Simulation summary

α-PbO2-type germania [Pbcn] by PBE -> formation energy -1.6 eV per atom [measured: GeO2 (phase not stated): formation enthalpy = -558 kJ/mol (298 K)]
tetragonal Ag$_2$AlF$_5$ [P4/mmm] by PBEsol -> mean electronic relative permittivity 2.731, long-wavelength refractive index (mean over directions) 1.653
α-quartz SiO2 [P3221], (0001) surface, 7.3 Å film by PBEsol -> surface energy 2.4 J/m² [measured: SiO2 (quartz, P3121): mean surface energy = 0.78 J/m² (powder)]
TiSi2O6 [C2], P substituting for O (site 3 of 3), 16.7% P by HSE03 -> calculated gap between filled and empty levels 1.729 eV, net spin moment of the cell 1 μB, largest spin moment on one atom 0.372 μB
Bi4S3Te3 [P-1], neutral S-on-Te antisite (3-fold site), 30-atom cell, from the pure elements by r2SCAN+D3(BJ)-ATM (remark: doubtful: it includes the strain energy of another functional's geometry) -> formation energy -0.3 eV
cubic ordered Ti$_{0.5}$Hf$_{0.5}$O$_2$ [F$\bar{4}$3m] by PBEsol -> lattice constant a 8.642 Å
trigonal ScCu$_2$InO$_4$ [P$\bar{3}$m1], neutral In$_{\mathrm{Cu}}$, 32-atom supercell, elemental reference states by RPBE (remark: doubtful: it includes the strain energy of another functional's geometry) -> formation energy 1.2 eV
orthorhombic MoGeSi [Cmcm] by PBE -> volume 14 Å³ per atom
rhombohedral MgGeTiSnO$_6$ [R3] by PBE -> formation energy -2.1 eV per atom
triclinic ordered Sb$_2$Se$_{1.5}$Te$_{1.5}$ [P$\bar{1}$], (110) face, film 14.0 angstroms in thickness by PBEsol -> electron affinity 4.5 eV
In2GaAlP4 [Cm], neutral P-on-Ga antisite (site 1 of 2), 32-atom cell, from the pure elements by PBEsol (remark: doubtful) -> formation energy 2.4 eV
CuPt-ordered In$_{0.5}$Ga$_{0.5}$Sb, neutral V$_{\mathrm{In}}$, 28 atoms per supercell by PBE -> mean outward shift of the defect site's first shell of neighbours -0.441 Å, largest shift of a host atom 0.530 Å